| compound | case | functional | remark | transition-state energy (relative to the separated reactants) [eV] | activation barrier (from the adsorbed state) [eV] | reaction energy (from the separated reactants to the adsorbed products) [eV] | reaction energy (from the separated reactants to the separated products) [eV] |
|---|---|---|---|---|---|---|---|
| a-SiO2 slab with 4.1 surface OH per nm² | reaction O-[C5H15N2Si]* + Hf(NMe2)4 → O-Hf(NMe2)3* + [C5H15N2Si]NMe2 (Hf(NMe2)4 = tetrakis(dimethylamido)hafnium) at a full inhibitor layer of tris(dimethylamino)(methyl)silane (bound by SiMe(NMe2)3 + H* → SiC5H15N2* + C2H7N; 1.4 per nm²), less one molecule per cell,, 1.45 nm² cell | r2SCAN+rVV10 | not checked against measurements; one patch of a glass that a learned potential made; the slab has a lower form | 0.49 | 1.74 | -0.35 | -0.09 |